Calculated properties

## diamond cubic Si (Fd-3m), interstitial Ca, charge +1, spin 1/2, about C3v symmetry, nucleus: Ca with 10 Si at 2.55 to 2.83 Å, part of the defect and with the most spin
r²SCAN on HSE06 geometries results
remark: probably depends on the cell's size; the isotropic part lacks core polarization
isotropic ⁴³Ca hyperfine coupling a: -0.62 MHz
axial ⁴³Ca hyperfine coupling b (A∥ = a + 2b): -0.40 MHz

## monoclinic (P21/c) HfO2 with Al on 6.25% and Si on 3.12% of cation sites and compensating vacancies on 1.56% of O sites, unstressed, disorder represented by a single Hf29Al2SiO63 quasirandom cell
LDA results
orientationally averaged static dielectric constant, clamped cell: 17.0
lowest principal static κ at fixed strain: 14.5
intermediate principal static dielectric constant at constant strain: 17.3
ε_max^S (static, largest principal value): 19.3

## amorphous InGaZnO4, O atom (neighbours Zn at 2.09 Å (which has 3 O), In at 2.10 Å (6 O), In at 2.25 Å (5 O), In at 2.33 Å (6 O); 2.57 Å from the defect) at an O vacancy (charge 0; the missing O was bonded to 1 In, 1 Ga and 2 Zn; nearest metals Zn at 1.5 Å, Ga at 2.0 Å, Zn at 2.3 Å, In at 2.9 Å and Ga at 3.3 Å)
LAK ΔSCF on r²SCAN geometries results
remark: not checked against measurements; a learned potential made the glass
EB(O 1s) − ⟨EB(O 1s, defect-free film)⟩: -0.06 eV

## (111) surface of iridium with 25% of its fcc hollows occupied by oxygen in a 2×2 superstructure, Cl atom (bonded to Si, and to Ir of the surface; one of 2 alike) of intact adsorbed SiHCl3, adsorbate coverage of 0.98 per nm²
RPBE ΔSCF on r²SCAN+rVV10 geometries results
remark: not checked against measurements; partly dissociated, with a bond stretched by over 18%; at best metastable, as a reacted form is lower
chemical shift of the chlorine 2p3/2 binding energy relative to chlorine bonded to silicon in SiHCl3 vapour, corrected by adding the work function of the adsorbate-free surface: -2.91 eV

## HfO2 (amorphous, 6.7 surface OH per nm²), O atom (in CH2O; bonded to C, and to 2 Hf of the surface) of reacted HCHO (turned into CH3O2 (with OH from the slab, on Hf)), adsorbate coverage of 0.84 per nm²
r²SCAN+rVV10 results
remark: one small patch, and a learned potential made the glass; other products may be lower
O-C bond distance: 1.42 angstrom
shortest adsorbate–surface O–Hf distance: 2.19 angstrom
longest O–Hf(surf) bond length: 2.22 angstrom
height above the topmost non-hydrogen atom of the adsorbate-free surface: -1.8 angstrom

## an extra Ag atom in amorphous Cu50Ta50, relaxed from the largest voids, mean over sites
PBEsol on r²SCAN geometries results
remark: not checked against measurements; a learned potential made the glass
dissolution energy relative to bulk Ag: 1.00 eV
solution energy at the transition state of the lowest-barrier hop (bulk Ag reference): 2.27 eV

## breaking of the Si-O bond in a cluster model of SiO2, Si(OH)2F-OSi(OH)3, on reaction with OH⁻ in the aqueous phase, plus 6 explicit H2O, etchant conc. 1 M, proceeding associatively
PBE0-D3(BJ)/SMD//B3LYP-D4 results
remark: this method missed its lab check
reactant-complex free energy at 25 °C, referenced to the free reactants: -47.4 kJ/mol
relative Gibbs energy of TS1 (Si-O bond forming and H transfer, 25 °C, separated reactants taken as zero): -19.8 kJ/mol
ΔG(INT) vs. separated reactants (adduct, 25 °C): -38.8 kJ/mol
Gibbs free energy change ΔG on going from the separated reactants to the second TS (Si–O scission) at 25 °C: 2.1 kJ/mol
ΔG(separated reactants → product complex) at 25 °C: -41.3 kJ/mol

## bare (111) face of copper, tricarbonyl(trimethylenemethane)ruthenium adsorbed on a full inhibitor layer of acetylacetone (enol) (bound by Hacac → C5H7O2* + ½ H2; 2.7 per nm²), less one molecule per cell,, 1.48 nm² surface unit cell, gas-phase pressure of 10 Pa
transition-state theory on optB88-vdW//r²SCAN+rVV10 results
remark: not checked against measurements; the inhibitors move aside, over an unknown barrier; with estimated vibrations
log10 of the fractional coverage of physisorbed or chemisorbed intact molecules in equilibrium with the gas at 250 °C, not counting reactions: -7.5

## Si-N bond breaking by H2O (aqueous, Si3N4 cluster model Si(NH2)2F-NH2), pure water, 3 explicit water molecules added, via the associative pathway
PBE0-D3(BJ)/SMD//B3LYP-D4 results
remark: this method missed its lab check
ΔG(separated reactants → product complex) at 25 °C: -70.1 kJ/mol

## bare Ru(0001), surface Ru atom (bonded to 9 Ru, and to O of the adsorbate; level with the adsorbate-free surface's top heavy atom) beside reacted SOCl2 (split into OS (on Ru) and 2 × Cl (on Ru)), coverage 0.99 per nm²
RPBE ΔSCF on r²SCAN+rVV10 geometries results
remark: other products may be lower
Ru 3d5/2 core-level binding energy relative to EF (calibrated against one experimental peak): 279.93 eV
ΔBE(Ru 3d5/2) vs. the substrate peak: -0.07 eV

## Si-site-doped SiGe (F-43m) with 8.7×10²⁰ In atoms per cm³ (3.7% of that sublattice), ordered alloy, neutral dopants in a periodic supercell, undoped r2SCAN lattice parameters, without SOC
r2SCAN results
remark: the same calculation in HSE06 missed its lab check
rigid-band m*_opt of the dopant-free host at matched hole concentration: 0.325 m_0
unscreened free-carrier plasma energy from rigid emptying of the undoped host's valence bands to the same hole concentration: 1.92 eV

## H_i in a-In-Zn-O (In:Zn = 2:1), averaged over samples
r2SCAN results
remark: a learned potential made the glass; not checked against measurements; the RPA puts such levels lower in energy
charge transition level ε(+1/-1) below the CBM using the lowest-energy site of each charge state (-1 state restricted to the hydride): -1.38 eV

## reaction CCN* → CN* + C* on Si-terminated C54-TiSi2(111)
harmonic transition-state theory on RPBE//rev-vdW-DF2 results
remark: the surface itself rearranges
lg(k_fwd/s⁻¹) at 200 °C: 3.4
lg(k_fwd/s⁻¹) at 300 °C: 5.1
lg(k_fwd/s⁻¹) at 400 °C: 6.4
log₁₀(k_−1/s⁻¹), reverse step, per site with θ = 1 for each reacting adsorbate, T = 300 °C: 9.1

## a-Si4O5N2, one HF molecule, at the bottleneck of one simulation cell, within a ring of 8 Si, 1 N and 7 O, centered 2.34 Å from the nearest atom of the unperturbed glass, shortest contact H···O 1.80 Å
PBE0-D3(BJ) on r²SCAN+rVV10 geometries results
remark: not checked against measurements; a learned potential made the glass; for the intact gas, which may also react with the glass; one of the path's saddles is unconfirmed, so the barrier may be too low; the top is approximate, as no saddle converged
permeation activation energy EP (maximum along the most favorable pathway through the glass, measured from the free gas): 0.07 eV
migration energy Em (deepest site to the peak of the lowest-barrier path across the glass): 0.55 eV

## hydroxylated wurtzite ZnO(0001), with 5.6 bridging OH per nm², surface Zn atom (bonded to 3 O, and to O of the adsorbate; 1.3 Å below the adsorbate-free surface's top heavy atom) beside intact adsorbed EtOH, coverage 0.92 per nm²
r²SCAN ΔSCF on r²SCAN+rVV10 geometries results
remark: the slab has an unscreened polarization field; the slab's own field lowers the top's lines by roughly 0.2 eV against the substrate's; its calibration, in a metal, may not carry over; at best metastable, as a reacted form is lower; a bond of the surface opens
Zn 2p3/2 core-electron binding energy (CEBE) from the adsorbate-free substrate's vacuum level on a scale anchored to one measured line: 1024.53 eV

## Hf + I⁻ dissociation channel of gas-phase HfI⁻
ωB97M-V//ωB97X-D3(BJ) results
remark: not checked against measurements; an atom's spin-orbit lowering may be too small
D(0 K): 1.22 eV